With HSE, we obtain for cobalt at an interstitial site in monoclinic HfO2 (No. 14) (charge 0, spin 1/2, about C1 symmetry, nucleus: O with 1 Co at 1.98 Å and 4 Hf at 2.17 to 2.32 Å, 1.98 Å from the atom with the most spin) a smallest-magnitude principal value of the ¹⁷O hyperfine tensor of -11.1 MHz, a principal component of A(¹⁷O) with the second-largest magnitude of -12.8 MHz, a largest-magnitude principal value of the ¹⁷O hyperfine tensor of -16.6 MHz and a core contribution to the ¹⁷O Fermi contact term of -0.72 MHz.